| compound | space group | case | method | isotropic ¹³C hyperfine coupling a [MHz] | axial ¹³C hyperfine coupling b (A∥ = a + 2b) [MHz] | net spin on the atom (in its Voronoi cell) [electrons] |
|---|---|---|---|---|---|---|
| 4H-SiC | No. 186 | complex formed by a vacant silicon site and fluorine in an interstitial position, 4H polytype, charge -1, spin 1, on the hexagonal site of Si, about Cs symmetry, nucleus: C with 4 Si at 1.87 to 1.90 Å, 2.93 Å from the atom with the most spin | PBEsol on HSE06 geometries | 6.72 | 1.32 | 0.026 |